[PET-OMAD-S (machine-learned potential)] ZnAg2SiS2Se2 in Fmm2: lowest optical phonon at the zone centre (negative if imaginary) = 38.99 cm⁻¹
[r2SCAN meta-GGA] HgMgO2 in R-3m, [0001] axis strained uniaxially by +2.4%: energy relative to the unstrained cell = 9.456 meV/atom, uniaxial stress, positive in tension = 9.624 GPa